Calculated properties

When CaGa2Si2 in P-3m1 is calculated with DFT-r2SCAN, the plasma frequency is 2.65 eV, the rms Fermi velocity is 6.13 ×10⁵ m/s, the resistivity times mean free path is 45.3 ×10⁻¹⁶ Ω m², the lowest plasma frequency is 2.31 eV, the highest plasma frequency is 2.80 eV and the resistivity times mean free path along best axis is 41.2 ×10⁻¹⁶ Ω m².

When Am2O2(CO3) in Cmcm is calculated with r2SCAN shifted to the HSE06 gap, the refractive index at 589 nm (along a) is 2.01, the refractive index at 589 nm (along b) is 2.08 and the refractive index at 589 nm (along c) is 2.19.

We ran r2SCAN+rVV10 on Rb3YCl6 in C2/c and found that its electron mass (along b) is 1.4 m_e, its electron mass (at 5° from c) is 4.3 m_e and its electron mass (at 5° from the normal to the bc plane) is 10 m_e.

We ran DFT-r2SCAN on AlNb2Sb3 in P-4m2 and found that its quadrupole coupling size (Al) is 11.5 MHz and its highest NQR line (Al) is 3.45 MHz.

We ran DFT-r2SCAN on CuSi in Pnma and found that its interband ε2 (0.5 eV) is 62, its interband ε2 (0.75 eV) is 33, its interband ε2 (1 eV) is 25, its interband ε2 (1.25 eV) is 21, its interband ε2 (1.5 eV) is 25 and its interband ε2 (2 eV) is 32.

We ran DFT-r2SCAN on Co3Mo2Rh3 in Amm2 and found that its states at the Fermi level per eV per atom of its element (Mo 4d) is 0.69, its states at the Fermi level per eV per atom of its element (Co 3d) is 0.67 and its states at the Fermi level per eV per atom of its element (Rh 4d) is 0.60.

We ran DFT-r2SCAN on Bi2S6Ta3 in P63/mcm and found that its interband ε2 (0.5 eV) is 8.2, its interband ε2 (0.75 eV) is 5.6, its interband ε2 (1 eV) is 5.4, its interband ε2 (1.25 eV) is 10, its interband ε2 (1.5 eV) is 11 and its interband ε2 (2 eV) is 9.8.

We ran DFT-r2SCAN on FGaO in P21/c and found that its quadrupole coupling size (O) is 5.74 MHz, its highest NQR line (O) is 1.65 MHz, its field gradient Vzz (F) is 13.8 ×10²¹ V/m² and its field gradient's asymmetry (F) is 0.33.